titanium(III) nitride (TiN) (#225), (110) biaxial tension, equal in-plane strains, zero out-of-plane normal stress by r²SCAN (remark: run without spin, though a magnetic state lies lower at the highest stress; past the first instability in r2SCAN) → distance between the Ti-N neighbours that the load stretches most (at 22% biaxial strain) 2.581 Å, distance between the Ti-N neighbours that the load stretches most (at 24% biaxial strain) 2.623 Å, distance between the Ti-N neighbours that the load stretches most (at 26% biaxial strain) 2.666 Å, distance between the Ti-N neighbours that the load stretches most (at 28% biaxial strain) 2.708 Å